Calculated properties

Formula; Case; Theory; Remark; DOS within ~0.4 eV of EF [states/eV per atom]
Chevrel-phase Mo₆SnS₈; under biaxial strain of +1.6% in the (101̄0) plane; DFT (PBE); doubtful; 0.465